DFT results

A dilute Sb solute in Hf2N in P42/mnm was studied in DFT-r2SCAN, where its enthalpy of solution of Sb equals 3.56 eV, its heat of solution of antimony at its solubility limit equals 4.95 eV and its ΔV$_{rel}$(Sb) equals 3.4 Å³. Within DFT-PBEsol, a dilute Sb solute in Zr2Mo2C3 in C2/m is found to have an enthalpy of solution of Sb of 4.13 eV, a heat of solution of antimony at its solubility limit of 4.40 eV and a ΔV$_{rel}$(Sb) of 5.2 Å³. Within DFT-r2SCAN, Sb at infinite dilution in HfZr$_3$N$_2$ in P$\bar{3}$m1 is found to have an enthalpy of solution of Sb of 1.11 eV, a heat of solution of antimony at its solubility limit of 3.04 eV and a ΔV$_{rel}$(Sb) of 6.9 Å³. Sb at infinite dilution in CoNiSi$_4$ in R$\bar{3}$m was studied in DFT-r2SCAN, where its enthalpy of solution of Sb equals 1.64 eV, its heat of solution of antimony at its solubility limit equals 1.64 eV, its ΔV$_{rel}$(Sb) equals 10.8 Å³ and its heat of solution at saturation minus that from the element equals 0.00 eV. Within DFT-r2SCAN, a dilute Sb solute in Cu3Al in Pmmn is found to have an enthalpy of solution of Sb of 0.79 eV, a heat of solution of antimony at its solubility limit of 0.79 eV, a ΔV$_{rel}$(Sb) of 9.3 Å³ and a solute–vacancy binding energy of antimony of 0.40 eV. Within DFT-r2SCAN, Sb at infinite dilution in FeAlSi$_2$ in Cmcm is found to have an enthalpy of solution of Sb of 1.75 eV, a heat of solution of antimony at its solubility limit of 2.24 eV, a ΔV$_{rel}$(Sb) of 10.8 Å³ and a heat of solution at saturation minus that from the element of 0.50 eV. Within DFT-r2SCAN, a dilute Sb solute in D03 Fe3Co in Fm-3m is found to have an enthalpy of solution of Sb of 0.65 eV, a heat of solution of antimony at its solubility limit of 0.69 eV and a ΔV$_{rel}$(Sb) of 9.0 Å³. Within DFT-r2SCAN, a dilute Sb solute in Ti4GeSi3 in P21/m is found to have an enthalpy of solution of Sb of 1.38 eV, a heat of solution of antimony at its solubility limit of 1.38 eV and a ΔV$_{rel}$(Sb) of 10.8 Å³. Within DFT-r2SCAN, Sb at infinite dilution in Mn$_2$FeGe$_5$ in P$\bar{4}$n2 is found to have an enthalpy of solution of Sb of 0.79 eV, a heat of solution of antimony at its solubility limit of 0.93 eV and a ΔV$_{rel}$(Sb) of 13.1 Å³. Sb at infinite dilution in Hf$_2$CuGe$_4$ in Cmcm was studied in DFT-r2SCAN, where its enthalpy of solution of Sb equals 0.38 eV, its heat of solution of antimony at its solubility limit equals 0.51 eV, its ΔV$_{rel}$(Sb) equals 8.1 Å³ and its heat of solution at saturation minus that from the element equals 0.13 eV. Within DFT-r2SCAN, Sb at infinite dilution in Ti$_2$Ge$_3$Si in Pmma is found to have an enthalpy of solution of Sb of 1.04 eV, a heat of solution of antimony at its solubility limit of 1.04 eV, a ΔV$_{rel}$(Sb) of 12.2 Å³ and a heat of solution at saturation minus that from the element of 0.00 eV. Within DFT-r2SCAN, Sb at infinite dilution in Ti$_8$C$_2$N$_3$ in C2/m is found to have an enthalpy of solution of Sb of 3.08 eV, a heat of solution of antimony at its solubility limit of 4.04 eV and a ΔV$_{rel}$(Sb) of 5.8 Å³. Within DFT-r2SCAN, Sb at infinite dilution in B20 CoSi in P2$_1$3 is found to have an enthalpy of solution of Sb of 2.02 eV, a heat of solution of antimony at its solubility limit of 2.21 eV and a ΔV$_{rel}$(Sb) of 9.7 Å³. A dilute Sb solute in Co3Ir in Pm-3m was studied in DFT-r2SCAN, where its enthalpy of solution of Sb equals 0.58 eV, its heat of solution of antimony at its solubility limit equals 1.24 eV and its ΔV$_{rel}$(Sb) equals 7.8 Å³. Sb at infinite dilution in Al$_2$Ti$_5$N$_3$ in R$\bar{3}$m was studied in DFT-r2SCAN, where its enthalpy of solution of Sb equals -0.60 eV, its heat of solution of antimony at its solubility limit equals 0.05 eV and its ΔV$_{rel}$(Sb) equals 1.8 Å³. A dilute Sb solute in HfZr3C4 in Pm-3m was studied in DFT-r2SCAN, where its enthalpy of solution of Sb equals 4.09 eV, its heat of solution of antimony at its solubility limit equals 4.57 eV and its ΔV$_{rel}$(Sb) equals 22.3 Å³.